Simulation summary

Task: estimate the HSE06@PBE result for a two-dimensional crystal of 4H-SnSe2 (P6_3mc) (1 ML).
Answer: calculated direct band gap 1.766 eV
Experiment gives SnSe2 (phase not stated) a smallest direct gap of 1.97 eV (single crystal, 77 K, allowed direct transitions, n-type, optical absorption).

Task: estimate the SevenNet-l3i5 (machine-learned potential) result for TiMoCoAu (P4mm).
Answer: lowest Γ-point phonon frequency excluding acoustic modes (imaginary reported as negative) 95.31 1/cm

Task: estimate the LDA result for a neutral N monovacancy (V_N) (next to 1 Si) in ZnSiN2 (P3m1) (36-atom supercell) (remark: doubtful).
Answer: total spin moment ms of the cell 0.262 μ_B and maximum local spin moment 0.064 μ_B

Task: estimate the MACE-MPA-0 (machine-learned potential) result for Ru2PtNi (Cm) (remark: without LO-TO splitting).
Answer: ω_max(Γ) 198 1/cm

Task: estimate the PBE+D3(BJ) result for a neutral Br monovacancy (V_Br) in a sheet of CaBr2 (36-atom supercell) (remark: doubtful).
Answer: EA 3.56 eV

Q: What does PBEsol give for a (11-20)-oriented surface of hexagonal MnCoGe (d_slab = 6.1 Å)?
A: The DOS near EF (about ±0.2 eV) is 0.903 states/eV per atom, the spin polarisation near the Fermi level is -24.36 % and the maximum local spin moment is 3.264 μ_B.

Task: estimate the PBE+D3(BJ) result for a two-dimensional crystal of In6Te2Se3S (Cm) (1 ML).
Answer: EA 4.23 eV

Task: estimate the PBEsol result for a neutral Sn monovacancy (V_Sn) (site 4 of 4) in SnC (P6_3mc) (48-atom supercell).
Answer: average outward breathing displacement of the defect's nearest neighbours 0.205 angstrom and maximum displacement of a host atom from its unrelaxed position 0.219 angstrom